{"formula": "Rh2Co3Ni", "sg": "P3m1, No. 156", "case": "(11-20) face, 6.4 Å film", "xc": "vdW-DF-cx", "density of states within about 0.2 eV of the Fermi energy [states/eV per atom]": 1.509, "spin polarization near the Fermi level [%]": -34.98, "maximum local spin moment [μB]": 1.892}